Simulation summary

crystal	case	method	remark	lg(k_fwd/s⁻¹) at 200 °C	lg(k_fwd/s⁻¹) at 300 °C	lg(k_fwd/s⁻¹) at 400 °C	log10 of the reverse rate coefficient in s⁻¹ per surface site at 300 °C, for unit coverages of the reacting species	log₁₀ of the surface reaction probability per collision from the gas phase at 300 °C
surface reaction ZnCl2_ads → ZnCl_ads + Cl_ads on Ru(0001) with 15.7 × 10¹⁴ cm⁻² of preadsorbed Zn	simulation cell of 1.02 nm² in the surface plane	harmonic transition-state theory on optB88-vdW//rev-vdW-DF2	the same calculation in rev-vdW-DF2 missed its lab check on clean surfaces' barriers	11.9	12.0	12.0	11.1	0.0